Within MACE-MPA-0 (machine-learned potential), As<sub>4</sub>CuTa<sub>2</sub> in P-4m2 is found to have an energy of formation of -0.13 eV/atom.
Within MACE-MPA-0 (machine-learned potential), CaMgO<sub>8</sub>Ti<sub>4</sub> in Amm2 is found to have an energy of formation of -3.02 eV/atom.